compound  case  theory  remark  result
amorphous-phase InGaZnO4  reaction In-O + HF → In-F + H-O of one molecule with one In-O bond, at one 2.12 Å bond picked for a low transition state, with the attacked In bonded to 6 O, and the leaving O to 1 Zn and 2 In at angles of 116° and 138° to the bond  PBE0-D3(BJ) on r2SCAN+rVV10 geometries  a learned potential made the glass  calculated gamma-point energy gap of the simulation cell before exposure to the molecule 3.24 eV
amorphous ZnSnO3  reaction Zn-O + NH3 → Zn-NH2 + H-O of one molecule with one Zn-O bond, at one 1.92 Å bond picked for a low transition state, with the attacked Zn bonded to 4 O, and the leaving O to 2 Zn and 1 Sn at angles of 123° and 125° to the bond  r2SCAN+rVV10  a learned potential made the glass  calculated gamma-point energy gap of the simulation cell before exposure to the molecule 1.24 eV; calculated Eg (supercell, Γ, pre-reaction complex) 1.28 eV
amorphous-phase WO3  reaction W-O + NH3 → W-NH2 + H-O of one molecule with one W-O bond, at one 1.93 Å bond picked as typical, with the attacked W bonded to 6 O, and the leaving O to 2 W at an angle of 109° to the bond  PBE0-D3(BJ) on r2SCAN+rVV10 geometries  a learned potential made the glass; its cells are open ones, with large voids  calculated gamma-point energy gap of the simulation cell before exposure to the molecule 4.51 eV; calculated Eg (supercell, Γ, pre-reaction complex) 4.62 eV
amorphous SrTiO3  reaction Sr-O + HCl → Sr-Cl + H-O of one molecule with one Sr-O bond, at one 2.48 Å bond picked as typical, with the attacked Sr bonded to 6 O, and the leaving O to 1 Ti and 3 Sr at angles of 99°, 110° and 149° to the bond  r2SCAN+rVV10  a learned potential made the glass; the molecule falls apart with no barrier; the attacked bond doesn't fully break  calculated Γ-point electronic gap of the cell in the reaction's final state 3.08 eV
amorphous-phase CaMgSi2O6  reaction Si-O + HF → Si-F + H-O of one molecule with one Si-O bond, at one 1.6 Å bond picked for a low transition state, with the attacked Si bonded to 4 O, and the leaving O to 1 Si and 2 Ca at angles of 94° and 134° to the bond  r2SCAN+rVV10  a learned potential made the glass  calculated gamma-point energy gap of the simulation cell before exposure to the molecule 4.42 eV; calculated Eg (supercell, Γ, pre-reaction complex) 4.60 eV
a-C:H with a hydrogen content of 36 at.% (simulation cell C96H54)  reaction C=C + HCl → C(Cl)-CH of one molecule with one C=C bond, at one 1.32 Å bond picked as typical, with the attacked C bonded to 3 C, and the double bond's other C to 1 H and 2 C at angles of 117° and 122° to the bond  PBE0-D3(BJ) on r2SCAN+rVV10 geometries  the glass is a bond-switching model  calculated gamma-point energy gap of the simulation cell before exposure to the molecule 3.67 eV; calculated Eg (supercell, Γ, pre-reaction complex) 3.87 eV; calculated Eg (Γ point, TS) 3.63 eV; calculated Γ-point electronic gap of the cell in the reaction's final state 3.74 eV
amorphous-phase Zn2SiO4  reaction Zn-O + HCl → Zn-Cl + H-O of one molecule with one Zn-O bond, at one 2 Å bond picked as typical, with the attacked Zn bonded to 5 O, and the leaving O to 4 Zn at angles of 87°, 119° and 126° to the bond  PBE0-D3(BJ) on r2SCAN+rVV10 geometries  a learned potential made the glass  calculated gamma-point energy gap of the simulation cell before exposure to the molecule 4.85 eV
amorphous-phase As2Se3  reaction As-Se + HF → As-F + H-Se of one molecule with one As-Se bond, at one 2.4 Å bond picked as typical, with the attacked As bonded to 3 Se, and the leaving Se to 2 As at an angle of 100° to the bond  r2SCAN+rVV10  a learned potential made the glass  calculated gamma-point energy gap of the simulation cell before exposure to the molecule 1.42 eV; calculated Eg (supercell, Γ, pre-reaction complex) 1.41 eV; calculated Γ-point electronic gap of the cell in the reaction's final state 1.40 eV
amorphous SiBCN with 8% H (modelled as Si28B24N54C8H10)  reaction B-C + HBr → B-Br + H-C of one molecule with one B-C bond, at one 1.55 Å bond picked as typical, with the attacked B bonded to 2 N and 1 C, and the leaving C to 2 B and 2 Si at angles of 99°, 111° and 118° to the bond  r2SCAN+rVV10  the glass is a bond-switching model; this glass's gap and easiest reactions may be those of defects  calculated gamma-point energy gap of the simulation cell before exposure to the molecule 2.67 eV
amorphous-phase La2Si2O7  reaction La-O + HCl → La-Cl + H-O of one molecule with one La-O bond, at one 2.64 Å bond picked as typical, with the attacked La bonded to 8 O, and the leaving O to 1 Si and 3 La at angles of 94°, 98° and 113° to the bond  PBE0-D3(BJ) on r2SCAN+rVV10 geometries  a learned potential made the glass; the molecule falls apart with no barrier; the attacked bond doesn't fully break  calculated Γ-point electronic gap of the cell in the reaction's final state 6.97 eV
amorphous SiOCN with 11% H (modelled as Si40O40N18C10H14)  reaction Si-N + HBr → Si-Br + H-N of one molecule with one Si-N bond, at one 1.78 Å bond picked as typical, with the attacked Si bonded to 1 O, 2 N and 1 C, and the leaving N to 3 Si at angles of 109° and 126° to the bond  PBE0-D3(BJ) on r2SCAN+rVV10 geometries  the glass is a bond-switching model  calculated gamma-point energy gap of the simulation cell before exposure to the molecule 6.04 eV; calculated Eg (supercell, Γ, pre-reaction complex) 6.04 eV
amorphous-phase Ta3N5  reaction Ta-N + HCl → Ta-Cl + H-N of one molecule with one Ta-N bond, at one 1.92 Å bond picked for a low transition state, with the attacked Ta bonded to 5 N, and the leaving N to 3 Ta at angles of 104° and 141° to the bond  PBE0-D3(BJ) on r2SCAN+rVV10 geometries  a learned potential made the glass; the molecule falls apart with no barrier; the attacked bond doesn't fully break  calculated Γ-point electronic gap of the cell in the reaction's final state 3.03 eV